trigonal MoN in P3m1, Cr_{Mo} center, site fraction 1/18; PBEsol; substitution energy: -0.30 eV
Au15AgIn4 in P4/mmm, Al substituting for In (site 2 of 2), 1 in 8; MACE-MPA-0 (machine-learned potential) (remark: doubtful: this method may have relaxed the cell to another structure than the given one); substitution energy: -0.30 eV
HfTa3C3 in R3m, W substituting for Ta (site 3 of 3), 1 in 12; PBEsol; substitution energy: 0.55 eV
monoclinic NbTe4 in C2/c, Co_{Nb} center, site fraction 1/6; r2SCAN (remark: doubtful: it includes the strain energy of another functional's geometry); substitution energy: 2.55 eV
tetragonal Cu2S4SnZn in I-4, Be_{Zn} center, site fraction 1/4; r2SCAN (remark: doubtful); substitution energy: -0.30 eV
monoclinic Al2As3B3Sb2 in C2, Ga_{Al} center (site 2 of 2), site fraction 1/10; HSE06; substitution energy: 0.09 eV
orthorhombic Al3PtTaTi in Amm2, Ni_{Pt} center, site fraction 1/6; PBEsol; substitution energy: 1.11 eV
cubic BNb2Ru6 in Fm-3m, W_{Nb} center, site fraction 1/8; r2SCAN; substitution energy: 0.88 eV
chalcopyrite P2SiZn in I-42d, Br_{P} center, site fraction 1/16; PET-OMAD-S (machine-learned potential); substitution energy: 1.69 eV
orthorhombic Cd4MgTe7Zn2 in Imm2, Al_{Zn} center (site 1 of 2), site fraction 1/4; MACE-MPA-0 (machine-learned potential); substitution energy: 0.66 eV
triclinic Cd2Te3Zn in P1, Cu_{Zn} center (site 2 of 2), site fraction 1/4; r2SCAN; substitution energy: 1.37 eV
orthorhombic AlCa2Ga3Zn4 in C222, Pb_{Ga} center (5-fold site), site fraction 1/9; r²SCAN+rVV10; substitution energy: 0.56 eV